According to HISS, the (110) surface of MgHgTe2 (space group I-42d) (6.8 Å film) has an E_vac − E_CBM of 3.5 eV.

According to DFT-r2SCAN, the (100) NiAg2Al4 surface (space group I4mm) (7.1 Å thick film) (remark: doubtful: the cells may differ in a second way, such as a distortion that only some of them made, so their differences needn't come from the stated change) has a near-Fermi-level density of states (DOS, window half-width ≈ 0.2 eV) of 0.348 states/eV per atom.

According to DFT-HSE06, Te substituting for Cu in Cu3AsS4 (space group P-43m) (1 in 12) has an energy of substitution of 3.0 eV.

At the DFT-r2SCAN level, HfTi3Ta4Cr4 (space group P2/m) shows a D_calc of 11.06 g/cm^3, an average nearest-neighbor distance of 2.619 Å, a unit-cell parameter a of 5.390 Å, a cell length b of 4.898 Å, a cell parameter along the c axis of 7.127 Å and a conventional unit-cell parameter β of 90.06 degrees.

At the DFT-PBEsol level, MgRu6As4 (space group P-6m2) shows a near-Fermi-level density of states (DOS, window half-width ≈ 0.4 eV) of 0.646 states/eV per atom.

According to r2SCAN+D3(BJ), SnSSe (space group P63mc) has a directionally averaged hole effective mass (harmonic mean) of 0.760 m0.

According to r2SCAN+D3(BJ), a two-dimensional (2D) nanosheet of monoclinic 1T'-WTe2 (2 monolayers) has a cleavage energy E_cl of 0.4 J m⁻².

According to DFT-HSE06, Ti2ZrMoSe7Te (space group Pm) has a near-Fermi-level density of states (DOS, window half-width ≈ 0.4 eV) of 0.268 states/eV per atom.